Computed values

We ran r2SCAN+rVV10 on the reaction GeH4(g) → GeH3* + H* (dissociative adsorption) at two neighbouring top atoms (bare Si and bare Si) on otherwise H-saturated Si(111) (lateral cell area of 1.15 nm²) and found that its d(Ge–Si) at the TS (bond formed) is 3.44 angstrom, its d(H–Si) at the TS (bond formed) is 1.76 angstrom, its R(Ge-H) in the transition-state geometry, bond broken is 1.69 angstrom and its lower bound on the imaginary frequency of the transition state is 60 1/cm.